compound; functional; remark; minimum Ge–Te distance for defect charge +1 [Å]; Bader charge of Ge for the defect in charge state +1 [e]; minimum Ge–Te distance for defect charge 0 [Å]; Bader charge of Ge for the defect in charge state 0 [e]; minimum Ge–Te distance for defect charge -1 [Å]; Bader charge of Ge for the defect in charge state -1 [e]
Ge_Mo point defect in suspended monolayer 2H-MoTe2; hybrid DFT (HSE06); such sites, shapes and spins missed their lab check; 2.67; 0.31; 2.67; 0.37; 2.69; 0.37